Calculated properties

r²SCAN-L run on CaNi4Sb2 (P42/mnm) (remark: doubtful: it includes the strain energy of another functional's geometry) finished: formation energy = -0.32 eV/atom
DFT-r2SCAN run on BaLa2O2 (I4/mmm) finished: formation energy = -2.46 eV/atom